Calculated properties

| formula | space group | case | method | remark | result |
|---|---|---|---|---|---|
| Mo3Al | Pm-3n, no. 223 | vacancy-mediated Mn diffusion, occupying the Mo lattice site, associated with a missing Mo atom | RPBE on r2SCAN geometries | not checked against measurements; an upper bound; activation energies built on it missed their lab check | migration barrier (along [010]) 2.94 eV; upper bound on the migration barrier (in all three dimensions) 2.94 eV; top of the highest hop in which the guest moves (above the lowest guest-vacancy pair) 2.28 eV |
| amorphous HfO2 surface with 6.7 OH per square nanometre | - | recoil ejection of Hf(OH) from the surface, Hf(OH) given 14.71 eV along the outward surface normal as one unit, bound by 6 Hf-O bonds, Hf 2.22 Å beneath the top atom, 1.19 nm² cell, T = 0 K, one MD run, leaving fragment counted as the kicked atoms and any ligands that stayed on them, without those that detached | r2SCAN molecular dynamics | may be off, as the trajectory didn't conserve energy well; a learned potential made the glass | magnetic moment within the departing fragment's atomic spheres (at 14.8 fs) 0.00 μB; magnetic moment within the departing fragment's atomic spheres (at 28.3 fs) 0.00 μB; magnetic moment within the departing fragment's atomic spheres (at 46.3 fs) 0.00 μB; magnetic moment within the departing fragment's atomic spheres (at 64.3 fs) 0.00 μB; magnetic moment within the departing fragment's atomic spheres (at 85.3 fs) 0.00 μB; magnetic moment within the departing fragment's atomic spheres (at 112.3 fs) 0.00 μB |